Calculated properties

| crystal | space group | system | functional | remark | surface energy σ [J/m²] |
|---|---|---|---|---|---|
| MgSSeSn (11-20) | R3m, rhombohedral | 7.8 Å film | PET-OMAD-S (machine-learned potential) | - | 0.43 |
| CdNiSn₂ (10-10) | P-3m1, trigonal | 3.7 Å film | PET-OMat-S (machine-learned potential) | - | 0.63 |
| O₄SiSn (010) | Cmmm, orthorhombic | 12.9 Å film | SevenNet-0 (machine-learned potential) | - | 1.05 |
| beta-AlGaO₃ (001) | - | 11.1 Å film | MACE-MPA-0 (machine-learned potential) | - | 1.05 |
| Ta3Nb2C5 | Immm | (010) surface, 6.7 Å film | DFT (PBE) | doubtful: it includes the strain energy of another functional's geometry | 1.52 |
| HfN₂Zr (11-20) | P-6m2, hexagonal | 9.4 Å film | revPBE | doubtful: it includes the strain energy of another functional's geometry | 2.50 |
| InN₂Y (110) | P4/mmm, tetragonal | 9.5 Å film | PET-OMat-S (machine-learned potential) | - | 0.78 |
| MgTe₂Zn (11-20) | R3m, rhombohedral | 6.6 Å film | PW91 | doubtful: it includes the strain energy of another functional's geometry | 0.29 |
| N₃NbTa₂ (010) | Imm2, orthorhombic | 13.5 Å film | MACE-MPA-0 (machine-learned potential) | - | 2.20 |
| hcp ruthenium (0001) | P6₃/mmc, hexagonal | 10.6 Å film | PET-MAD-S 1.6 (machine-learned potential) | - | 2.75 |
| AlAsGaSb (11-20) | P3m1, trigonal | 6.3 Å film | MACE-MPA-0 (machine-learned potential) | - | 0.42 |
| RuNi | R-3m | (11-20) surface, 5.2 Å film | CHGNet 0.3.0 (machine-learned potential) | - | 1.89 |
| AsGa₃PSb (11-20) | P3m1, trigonal | 8.1 Å film | DFT (PBE) | doubtful: it includes the strain energy of another functional's geometry | 0.48 |
| TaAs2 | C2/m | (001) surface, 6.7 Å film | optB88-vdW | doubtful: it includes the strain energy of another functional's geometry | 1.91 |
| WC-type vanadium nitride (11-20) | - | 4.1 Å film | DFT (PBE) | - | 3.21 |
| Li₄SSe (11-20) | R-3m, rhombohedral | 10.4 Å film | DFT (LDA) | doubtful: it includes the strain energy of another functional's geometry | 0.56 |
| N₂ScY (110) | P4/mmm, tetragonal | 7.0 Å film | DFT (PBE) | doubtful: it includes the strain energy of another functional's geometry | 0.91 |
| AlInS₃ (10-10) | P6₃/mmc, hexagonal | 10.2 Å film | PET-OMAD-S (machine-learned potential) | - | 0.37 |
| C₂MoTa (100) | Imm2, orthorhombic | 5.9 Å film | DFT (PBEsol) | - | 3.19 |
| PbSSeSn (11-20) | R3m, rhombohedral | 10.7 Å film | PET-OMAD-S (machine-learned potential) | - | 0.46 |
| Cu₃Ni₂ (110) | I4/mmm, tetragonal | 3.5 Å film | SevenNet-l3i5 (machine-learned potential) | - | 1.64 |
| tetratin triphosphide (10-11) | R-3m, rhombohedral | 10.4 Å film | DFT (PBE) | - | 0.48 |
| CNNbTi (11-20) | R3m, rhombohedral | 4.6 Å film | vdW-DF-C09 | doubtful: it includes the strain energy of another functional's geometry | 3.57 |
| Rh2Al9 | P21/c | (001) surface, 8.6 Å film | SevenNet-0 (machine-learned potential) | - | 1.02 |